Task: estimate the r²SCAN with HSE06 band edges result for GaN (10-10) with a Pd3Pb overlayer (remark: this method failed its lab check).
Answer: Schottky barrier Φn 1.69 eV and Schottky barrier Φp 1.46 eV

Task: estimate the r²SCAN+rVV10 with HSE06 band edges result for cubic FeNi3 (100) on top of tetragonal HfO2 (001) (remark: this method failed a lab check: a barrier's change between two metals on one substrate).
Answer: Schottky barrier Φn 1.70 eV and Schottky barrier Φp 4.61 eV

Q: What does r²SCAN with HSE06 band edges give for InAlAs2 (001) with a TiPt3 overlayer (remark: this method failed its lab check)?
A: The Schottky barrier Φn is 0.53 eV and the Schottky barrier Φp is 0.83 eV.

Task: estimate the r²SCAN with HSE06 band edges result for AlGaN2 (10-10) with a NbN overlayer (remark: this method failed its lab check).
Answer: Schottky barrier Φn 1.74 eV and Schottky barrier Φp 2.44 eV

Task: estimate the r²SCAN with HSE06 band edges result for Si (111) with an ErSi overlayer, with interfacial Ge (remark: this method failed its lab check; 4f levels left out).
Answer: Schottky barrier Φn 0.44 eV and Schottky barrier Φp 0.68 eV

Q: What does r²SCAN+rVV10 with HSE06 band edges give for WC-type MoP (10-11) on top of hexagonal LaSeF (10-10) (remark: this method failed a lab check: a barrier's change between two metals on one substrate)?
A: The Schottky barrier Φn is 0.69 eV and the Schottky barrier Φp is 1.75 eV.

Q: What does r²SCAN+rVV10 with HSE06 band edges give for Ti (0001) bonded to YAlO3 (001)?
A: The Schottky barrier Φn is 2.69 eV.

Task: estimate the r²SCAN+rVV10 with HSE06 band edges result for MAX-phase Ti2AlN (0001) on top of M'-GdTaO4 (010) (remark: this method failed a lab check: a barrier's change between two metals on one substrate; 4f levels left out).
Answer: Schottky barrier Φn 0.88 eV and Schottky barrier Φp 4.72 eV

Q: What does r²SCAN+rVV10 with HSE06 band edges give for cubic ScPd3 (100) on top of tetragonal Cu2CdSnS4 (001) (remark: this method failed a lab check: a barrier's change between two metals on one substrate)?
A: The Schottky barrier Φn is 0.33 eV and the Schottky barrier Φp is 0.74 eV.

Q: What does r²SCAN+rVV10 with HSE06 band edges give for Pd (001) bonded to LiF (001)?
A: The Schottky barrier Φn is 6.83 eV.

Q: What does r²SCAN with HSE06 band edges give for AlP (110) with a LaRu2 overlayer (remark: this method failed its lab check)?
A: The Schottky barrier Φn is 0.39 eV and the Schottky barrier Φp is 1.87 eV.

Q: What does r²SCAN+rVV10 with HSE06 band edges give for P6/mmm SrPd5(0001) on Fdd2 PdF4(100) (remark: this method failed a lab check: a barrier's change between two metals on one substrate)?
A: The Schottky barrier Φn is 1.26 eV and the Schottky barrier Φp is 1.70 eV.

Q: What does r²SCAN with HSE06 band edges give for AlN (0001) with a TiOs overlayer (remark: this method failed its lab check)?
A: The Schottky barrier Φn is 1.36 eV and the Schottky barrier Φp is 4.25 eV.

When Ni on ZrO2 (cubic) is measured, the Schottky barrier for electrons is 2.04 eV (single crystal, (001) face, yttria-stabilised, about 0.5 monolayer Al at interface, from gap 5.80 eV minus hole barrier, XPS).
Task: estimate the r²SCAN+rVV10 with HSE06 band edges result for Ni (111) bonded to polar orthorhombic hafnia-structured ZrO2 (110).
Answer: Schottky barrier Φn 2.26 eV

Task: estimate the r²SCAN+rVV10 with HSE06 band edges result for pyrite-type PdAs2 (111) on top of monoclinic CaTiSiO5 (100) (remark: this method failed a lab check: a barrier's change between two metals on one substrate).
Answer: Schottky barrier Φn 0.71 eV and Schottky barrier Φp 4.03 eV

Q: What does r²SCAN+rVV10 with HSE06 band edges give for hexagonal Zr (10-11) on top of cubic Y3Al5O12 (110) (remark: this method failed a lab check: a barrier's change between two metals on one substrate)?
A: The Schottky barrier Φn is 1.31 eV and the Schottky barrier Φp is 4.94 eV.